Calculated properties

| compound | space group | case | theory | remark | result | experiment |
|---|---|---|---|---|---|---|
| magnesium cyanamide | R-3m, no. 166 | Pd_Mg center, 1 of 16 replaced | hybrid DFT (HSE06) | - | calculated gap between filled and empty levels 2.441 eV; net spin moment of the cell 2 μB; largest spin moment on one atom 1.259 μB | - |
| antifluorite dimagnesium carbide | - | (111) surface plane, 15.7 Å thick layer | DFT (PBEsol) | - | surface energy 1.0 J/m² | - |
| Ba2Au4In3Sb | C222, no. 21 | Ga_In center (5-fold site), 1 of 9 replaced | r2SCAN+rVV10 | - | density of states within about 0.4 eV of the Fermi level 0.492 states/eV per atom | - |
| CaNi4Sn6 | I-42m, no. 121 | - | r2SCAN-L | - | density of states within about 0.4 eV of the Fermi level 0.531 states/eV per atom | - |
| PdSi2P3 | Imm2 | - | DFT (r2SCAN) | - | lattice constant a 3.548 Å; lattice constant b 11.32 Å; lattice constant c 5.485 Å | - |
| In4Ga2P5As | Pm, no. 6 | Ga_In[0] center (site 2 of 4), 24 atoms/cell | DSH | - | calculated widest gap near the Fermi level 1.379 eV; calculated gap between filled and empty levels 1.379 eV | - |
| Ba4Ru3O10 | Cmce, no. 64 | Cl_O center (site 1 of 4), 1 of 20 replaced | hybrid DFT (HSE06) | - | net spin moment of the cell 7 μB; largest spin moment on one atom 1.274 μB | - |
| Mn4SnSb3 | P-6m2, no. 187 | - | DFT (r2SCAN) | - | density of states within about 0.4 eV of the Fermi level 0.406 states/eV per atom; spin polarisation near the Fermi level 10.53 %; largest spin moment on one atom 3.944 μB | - |
| NbVMo2B4 | Amm2 | Al substituting for B (site 1 of 3), 1 in 12 | r2SCAN+SOC | doubtful: it includes the strain energy of another functional's geometry | substitution energy 2.9 eV | - |
| SrSiO3 | P-1 | - | DFT (PBEsol) | - | energy of formation -3.1 eV per atom | SrSiO3 (C2/c): formation enthalpy = -1633.9 kJ/mol (298 K) |
| Pt2NiAg | R-3m, no. 166 | (11-20) surface plane, 5.5 Å thick layer | hybrid DFT (HSE06) | doubtful: it includes the strain energy of another functional's geometry | surface energy 1.7 J/m² | - |
| LaY3In2 | Pmc21 | - | MACE-MPA-0 (machine-learned potential) | - | bulk modulus 44 GPa | - |
| Mg7In2Ga | P3m1, no. 156 | V_Ga[0] center, supercell size: 70 atoms, reference: pure elements | BEEF-vdW | doubtful: it includes the strain energy of another functional's geometry | defect formation energy 0.8 eV | - |
| Ca3Ag2 | P4/mbm, no. 127 | (100) surface plane, 12.0 Å thick layer | DFT-LDA | doubtful: it includes the strain energy of another functional's geometry | surface energy 0.8 J/m² | - |
| HfSn3S7Te | P3m1, no. 156 | Sc_Hf center, 1 of 4 replaced | rVV10 | - | substitution energy 0.1 eV | - |
| Sr2TiPd3As4 | P-4m2, no. 115 | - | DFT (r2SCAN) | - | density of states within about 0.4 eV of the Fermi level 0.442 states/eV per atom | - |